formula  symmetry  system  theory  remark  result
orthorhombic Ga₃Ir₅  Cmmm, No. 65  -  BLYP  -  electronic DOS in a window of about ±0.2 eV centered on the Fermi energy 0.697 states/eV per atom
rhombohedral AlSb  R3̄m, No. 166  at 6 GPa  TPSS  -  electronic DOS in a window of about ±0.2 eV centered on the Fermi energy 0.496 states/eV per atom; ⟨v_F⟩ 14.50 10⁵ m/s
hexagonal VNb₂C  P6₃/mmc, No. 194  -  r2SCAN-L  -  electronic DOS in a window of about ±0.2 eV centered on the Fermi energy 0.690 states/eV per atom; spin polarization near the Fermi level 24.51 %; max. atomic spin moment m_s 1.539 μB
rhombohedral Cu₂Pd₄YSi  R3̄m, No. 166  -  r2SCAN+D3(BJ)-ATM+SOC  -  electronic DOS in a window of about ±0.2 eV centered on the Fermi energy 0.439 states/eV per atom
Pt2Zn4InSi  P-6m2  -  HSE06  -  electronic DOS in a window of about ±0.2 eV centered on the Fermi energy 0.145 states/eV per atom
tetragonal Ni₄VS₄  I4̄2m, No. 121  -  BLYP  -  electronic DOS in a window of about ±0.2 eV centered on the Fermi energy 1.038 states/eV per atom
hexagonal Ni₇Mn  P6̄m2, No. 187  -  r2SCAN  -  electronic DOS in a window of about ±0.2 eV centered on the Fermi energy 1.114 states/eV per atom; spin polarization near the Fermi level -73.60 %; max. atomic spin moment m_s 3.650 μB
orthorhombic Pd₅Co  Cmmm, No. 65  -  PBEsol  -  electronic DOS in a window of about ±0.2 eV centered on the Fermi energy 1.429 states/eV per atom; spin polarization near the Fermi level -53.18 %; max. atomic spin moment m_s 2.099 μB; MAE per atom (> 0 for easy axis) -0.020 meV/atom; MAE per unit volume (positive for easy-axis anisotropy) -0.234 MJ/m³; orbital magnetic moment of the most magnetic element 0.122 μB
orthorhombic Ti₃HfGe₄  Pmmm, No. 47  +1.12% shear strain between [100] and [010]  LAK  -  electronic DOS in a window of about ±0.2 eV centered on the Fermi energy 0.438 states/eV per atom
infinite-layer NiSrO₂  -  -  r2SCAN  -  electronic DOS in a window of about ±0.2 eV centered on the Fermi energy 0.467 states/eV per atom; ⟨v_F⟩ 2.928 10⁵ m/s; spin polarization near the Fermi level -62.72 %; elastic constant C11 114.2 GPa; elastic constant C12 238.8 GPa; elastic constant C13 58.81 GPa
cubic InAu₆Sr₂  Fm3̄m, No. 225  -  WC  doubtful  electronic DOS in a window of about ±0.2 eV centered on the Fermi energy 0.251 states/eV per atom
RbTiBr3  P63/mmc  -2.4% biaxial strain in the (11-20) plane  PBEsol  -  electronic DOS in a window of about ±0.2 eV centered on the Fermi energy 0.444 states/eV per atom; max. atomic spin moment m_s 0.994 μB; strain-induced change in total energy 4.799 meV/atom; mean in-plane stress (negative in compression) -1.091 GPa